Within r2SCAN meta-GGA, Ta6CrFe5 in Cmmm is found to have a volume of 14.3 Å³/atom.

Fr2Li3GaO4 in Ibam was studied in r2SCAN meta-GGA, where its field gradient Vzz (O) equals 5.90 ×10²¹ V/m², its field gradient's asymmetry (O) equals 0.21, its quadrupole coupling size (O) equals 3.65 MHz and its highest NQR line (O) equals 1.09 MHz.

Ga₃AgSr in Cmcm was studied in r2SCAN meta-GGA, where its volume equals 21.3 Å³/atom.

Within r2SCAN meta-GGA, NiBaN₃ in C2/m is found to have an electrons per atom (filled shells, Ba 5p) of 6.0, a band centre from the valence band top (filled shells, Ba 5p) of -12.85 eV, an electrons per atom (filled shells, Ni 3d) of 8.4, a band centre from the valence band top (filled shells, Ni 3d) of -2.73 eV, an electrons per atom (filled shells, N 2p) of 3.5 and a band centre from the valence band top (filled shells, N 2p) of -5.33 eV.